First-principles data

We ran DFT-HSE06 on the (010) face of orthorhombic PtGeTe (Pca21, orthorhombic) (12.6 Å thick film) and found that its calculated smallest direct gap is 0.710 eV.
When a (100) surface slab of Pb2SnS3 (~8 Å thick ({110} of the parent cubic lattice), outermost Pb replaced by Hg) is calculated with HISS+SOC, the calculated smallest direct gap is 1.132 eV.